First-principles data

Compound, Space group, Theory, Remark, Calculated band gap [eV]
Na4Ag4GaAl7O16, P1, HSE06, -, 3.17
LiAcMo6Se6S2, P1, HSE06, -, 1.44
TlGeVO5, P31, r²SCAN+rVV10, -, 2.77
Mg2Ge3As2Te, P-4m2, r²SCAN+rVV10, -, 0.00
Ca2HfZrN4, P2/m, r2SCAN, -, 0.83
BiBO3, P21/c, DD-RSH-CAM with spin-orbit coupling, -, 5.01
Na2Y14IrO14I14Br5, P-1, HSE06, -, 2.36
BaSr2Ge3O9, P-1, HSE06, -, 5.05
PbMn13SeS13, R3, HSE06, -, 2.70
V3B8, P6/mmm, PBEsol, -, 0.00
Sm2Mo3O12, C2/c, HSE06, 4f levels left out, 5.04
MgBe4TeSe4, Cc, HSE06, -, 3.94